| Compound | Case | Method | Remark | Result |
|---|---|---|---|---|
| aqueous cleavage of the Si-B bond of SiH2(OH)-BH3⁻ (a cluster model of boron-doped silicon) by water (helped by H3PO4) | with 3 extra water molecules treated explicitly, 1 mol L⁻¹ etchant, direct pathway involving no adduct | LC-ωPBE-D3(BJ)/SMD//B3LYP-D4 | this method missed its lab check; the change with temperature is unreliable | common logarithm of the transition-state theory (TST) rate per bond per second in 1 molar etchant at 80 °C 0.6; common logarithm of the transition-state theory (TST) rate per bond per second in 1 molar etchant at 160 °C 1.1 |
| aqueous cleavage of the Si-C bond of SiF3-CH=CH2 (a cluster model of a low-k film, as made or after a plasma) by F⁻ | 3 additional explicit water molecules, 1 M etchant, associative mechanism | DLPNO-CCSD(T)/CBS//B3LYP-D4 plus ωB97M-V/SMD solvation | this method missed its lab check; the change with temperature is unreliable | common logarithm of the transition-state theory (TST) rate per bond per second in 1 molar etchant at 80 °C -5.5 |
| aqueous cleavage of the Si-Sb bond of Si(OH)3-SbH2 (a cluster model of antimony-doped silicon) by HF | 3 additional explicit water molecules, 1 M etchant, associative mechanism | PBE0-D3(BJ)/SMD//B3LYP-D4 | this method missed its lab check; the change with temperature is unreliable | common logarithm of the transition-state theory (TST) rate per bond per second in 1 molar etchant at 80 °C 3.2 |
| NH3-assisted aqueous reaction Si(OSiH3)3-NHSiH3 + H2O (Si–N cleavage, Si oxynitride cluster model) | 3 additional explicit water molecules, 1 M etchant, associative mechanism | r2SCAN-D4/SMD//B3LYP-D4 | this method missed its lab check; the change with temperature is unreliable; ωB97M-V's Si-N barriers are far below those from measured etch rates | common logarithm of the transition-state theory (TST) rate per bond per second in 1 molar etchant at 80 °C 3.7 |
| the aqueous cleavage of the Si-N bond of Si(NHSiH3)F2-NHSiH3 (a cluster model of silicon nitride) by H3PO4 with H3O⁺ | 3 further explicit waters, etchant at 1 mol/L, its parts already together, associative path | ωB97M-V/C-PCM//B3LYP-D4 | this method missed its lab check; the change with temperature is unreliable; ωB97M-V's Si-N barriers are far below those from measured etch rates | log₁₀(k_TST/s⁻¹) per bond (80 °C, [preassociated etchant] = 1 M) 3.6; log₁₀(k_TST/s⁻¹) per bond (160 °C, [preassociated etchant] = 1 M) 3.5 |
| Ta–O bond cleavage in TaO(OH)2-OTaO(OH)2 (a cluster model of Ta2O5) by H3PO4 in aqueous solution | 6 added explicit waters, c(etchant) = 1 mol/L, via initial addition of the new group to the metal | r2SCAN-D4/SMD//B3LYP-D4 | this method missed its lab check; the change with temperature is unreliable; the metal has fewer neighbors than in many solids, so may react far more easily than its film; the metal may hold too few waters; ωB97M-V's barriers on metals are below measured ones; forms with a further bridge, which can be much lower, were left out | common logarithm of the transition-state theory (TST) rate per bond per second in 1 molar etchant at 80 °C 3.2; common logarithm of the transition-state theory (TST) rate per bond per second in 1 molar etchant at 160 °C 4.9 |
| the aqueous cleavage of the B-O bond of B(OH)2-OSi(OH)3 (a cluster model of borosilicate glass) by H3PO4 | no further explicit waters, etchant at 1 mol/L, associative path | r2SCAN-D4/SMD//B3LYP-D4 | this method missed its lab check; the change with temperature is unreliable | common logarithm of the transition-state theory (TST) rate per bond per second in 1 molar etchant at 80 °C 4.2; common logarithm of the transition-state theory (TST) rate per bond per second in 1 molar etchant at 160 °C 4.1 |
| Si–Si bond rupture on H₂O attack in aqueous medium (silicon represented by the cluster Si(SiH3)F2–SiH3) | associative reaction in pure water with 2 more waters included explicitly | DLPNO-CCSD(T)/CBS//B3LYP-D4 plus ωB97M-V/SMD solvation | this method missed its lab check; the change with temperature is unreliable | log10 of the Eyring rate constant per bond (s⁻¹) in pure water at 80 °C -4.4; log10 of the Eyring rate constant per bond (s⁻¹) in pure water at 160 °C -2.8 |